{"compound": "gas-phase oxidative addition Rh(EtCp) + GeH4 → RhH(EtCp)(GeH3)", "method": "ωB97X-D3(BJ)", "remark": "a species has a lower isomer", "distance in the product between the formerly bonded Ge and H atoms [Å]": 2.40, "Mayer bond order between the formerly bonded Ge and H atoms in the product": 0.10, "d(Rh–Ge) of the new bond in the product [Å]": 2.38, "MBO of the newly formed Rh–Ge bond in the product": 0.91, "d(Rh–H) of the new bond in the product [Å]": 1.57, "MBO of the newly formed Rh–H bond in the product": 0.83}